Calculated properties

ωB97M-V/SMD//B3LYP-D4 with no outer waters run on [Co(NH3)3(H2O)3]³⁺(aq) + NH3(aq) ⇌ [Co(NH3)4(H2O)2]³⁺(aq) + H2O (remark: this method missed its lab check; the method's mean absolute error on like measurements is 8.1 log units; a species may have a lower form) finished: log10 of the stability constant at 25 °C = 8.7, standard Gibbs free energy of reaction at 25 °C = -49.5 kJ/mol
r²SCAN+rVV10 run on pseudomorphic Ir on Zn(0001), 3 monolayers finished: work function = 5.62 eV, shortest adlayer–Zn(substrate) interatomic distance, first adlayer = 2.66 Å, Bader atomic charge averaged over the first layer = -0.23 e, layer-resolved Hirshfeld spin moment per atom of the top layer, absolute value = 0.00 μ_B, d-band centre of the outermost atomic layer, referenced to the Fermi energy = -2.61 eV
CCSD(T) with measured sublimation enthalpies and rev-vdW-DF2's formation energy of the solid run on reaction 3 MoO2Cl2(g) + 5 Si2Cl6(g) + 6 H2(g) → Mo3Si(s) + 9 SiCl4(g) + 6 H2O(g) finished: enthalpy of reaction at 298 K = -8.84 eV
r²SCAN run on Ga2O3 in the amorphous state, O atom (bonded to 3 Ga; 3.86 Å from the defect) at an O vacancy (charge +2; the missing O was bonded to 3 Ga; nearest metals Ga at 2.1 Å, Ga at 2.1 Å, Ga at 2.3 Å, Ga at 2.7 Å and Ga at 3.1 Å) (remark: such values missed their lab check; a learned potential made the glass) finished: ¹⁷O quadrupolar coupling constant C_Q = 6.99 MHz, electric-field-gradient (EFG) asymmetry η = 0.17
rev-vdW-DF2 on r²SCAN+rVV10 geometries run on Au single atom + V_S(top) + V_S(bottom), nearest pair, in free-standing 1T-SnS2 monolayer (remark: the same calculation in r2SCAN+rVV10 missed its lab check) finished: Eb at the lowest-energy site, relative to the free atom (positive = bound) = 2.67 eV, saddle-point energy for passing through, measured from the free-atom limit = -1.67 eV, ΔE at the most stable site, relative to an adatom on the defect-free sheet = -0.87 eV, transition-state energy of through-layer migration, adatom on the pristine layer as reference = 0.13 eV
HSE06 + Boltzmann transport with a constant relaxation time run on MgRuSn4 [I4/mcm], structure optimized with r2SCAN (remark: the same calculation in r2SCAN missed its lab check on Hall coefficients for a constant mean free path; the mean Hall coefficient's sign depends on the scattering that is assumed; so anisotropic that a polycrystal's value can lie far from the mean) finished: low-field Hall coefficient R0 for H ∥ a at T = 295 K = 15.1 ×10⁻¹⁰ m³/C, ordinary weak-field Hall coefficient at 295 K with the field along the c axis (negative for electron-like carriers) = 22.6 ×10⁻¹⁰ m³/C, 295 K ordinary Hall coeff. (low field, avg. over directions, − for electrons, + for holes) = 17.6 ×10⁻¹⁰ m³/C
HSE run on hexagonal GaN, N vacancy paired with a substitutional Mg impurity at the Ga site, charge +1, spin 1/2, about Cs symmetry, nucleus: Ga with 4 N at 1.93 to 2.00 Å, 6.25 Å from the atom with the most spin (remark: this charge is never the stable one; rough, as it's sensitive to the k-mesh; the isotropic part lacks core polarization) finished: ⁶⁹Ga isotropic hyperfine coupling = 24.2 MHz, axial hyperfine coupling constant b of ⁶⁹Ga (with A∥ = a + 2b) = 1.36 MHz
harmonic transition-state theory on optB88-vdW//rev-vdW-DF2 run on reaction CH3CHC* → CH2CHC* + H* on Si-terminated ZrSi2(021) (axes c < a < b) (remark: the same calculation in rev-vdW-DF2 missed its lab check on barriers) finished: base-10 logarithm of the forward reaction rate constant in s⁻¹ at 200 °C = 2.1, base-10 logarithm of the forward reaction rate constant in s⁻¹ at 300 °C = 3.9, base-10 logarithm of the forward reaction rate constant in s⁻¹ at 400 °C = 5.1, log10 of the backward rate constant in site⁻¹ s⁻¹ at 300 °C and unit coverages = 1.0